Simulation summary

trigonal Ba<sub>3</sub>Pb<sub>2</sub>Nb<sub>4</sub>O<sub>15</sub> (P3m1, No. 156) was studied in HSE06, where its E<sub>form</sub> equals -2.7 eV per atom.